## AuCuInGaSe4 (I-4)
PBEsol results
bulk modulus B_0: 65 GPa

## Sc9NiPd2 (Immm)
PET-OMat-S (machine-learned potential) results
bulk modulus B_0: 62 GPa

## Ba2AuO2Br (R-3m)
MACE-MPA-0 (machine-learned potential) results
bulk modulus B_0: 36 GPa

## RhTeS2 (C2/m)
PET-OMat-S (machine-learned potential) results
bulk modulus B_0: 85 GPa

## Hf2Ti2CN (Pm)
PBEsol results
bulk modulus B_0: 198 GPa

## ScTiP2 (P4/mmm)
SevenNet-0 (machine-learned potential) results
bulk modulus B_0: 118 GPa

## CaSnTe2 (P4/mmm)
LDA results
bulk modulus B_0: 48 GPa

## InGa3Al2N6 (Pmm2)
r2SCAN results
bulk modulus B_0: 189 GPa

## Cs2RbIrO6 (Fm-3m)
PBEsol results
bulk modulus B_0: 38 GPa

## Ag2CuVTe4 (P-42m)
PET-OMAD-S (machine-learned potential) results
bulk modulus B_0: 20 GPa

## Ga4BAs5 (I-4)
PBEsol results
bulk modulus B_0: 79 GPa

## Zr8MgAl (P4/m)
HSE06 results
bulk modulus B_0: 87 GPa

## Li2LaScTe4 (P2/m)
PET-MAD-S 1.6 (machine-learned potential) results
bulk modulus B_0: 34 GPa

## V2MoIr (Fm-3m)
HSE06 results
bulk modulus B_0: 286 GPa

## Ca2CdSbBi (Cmc21)
PBEsol results
bulk modulus B_0: 38 GPa

## K2Sn2PSb (P3m1)
MACE-MPA-0 (machine-learned potential) results
bulk modulus B_0: 24 GPa

## BiAlO3 (R-3)
PBEsol results
bulk modulus B_0: 43 GPa

## Ba4CuAuO4Cl2 (C2/m)
PBEsol results
bulk modulus B_0: 47 GPa

## PbSb2O6 (lead metaantimonate) (C2/m)
MACE-MPA-0 (machine-learned potential) results
bulk modulus B_0: 86 GPa

## In7P3As3Sb (R3m)
PBEsol results
bulk modulus B_0: 57 GPa

## CsPbSb (P63mc)
LDA results
bulk modulus B_0: 25 GPa

## NbMoRh2Pt2Zn2 (C222)
SevenNet-l3i5 (machine-learned potential) results
bulk modulus B_0: 190 GPa

## AlB4N5 (R3m)
PET-OMAD-S (machine-learned potential) results
bulk modulus B_0: 307 GPa

## CoPS (Pmn21)
PBEsol results
bulk modulus B_0: 175 GPa

## Ti6HfAl (P-6m2)
PBEsol results
bulk modulus B_0: 116 GPa

## HfTe2S (P21/m)
rVV10 results
bulk modulus B_0: 42 GPa

## TaNbCu3In3 (P4mm)
PET-OMAD-S (machine-learned potential) results
bulk modulus B_0: 122 GPa

## ScAuCu (Cmcm)
PBEsol results
bulk modulus B_0: 125 GPa

## RhCuAl4 (P4/mcc)
PBEsol results
bulk modulus B_0: 108 GPa

## V2Co (Fmmm)
PBEsol results
bulk modulus B_0: 226 GPa

## HfRh2Cu (P4/mmm)
optPBE-vdW results
bulk modulus B_0: 187 GPa

## YGaO2Te (P4mm)
SevenNet-0 (machine-learned potential) results
bulk modulus B_0: 68 GPa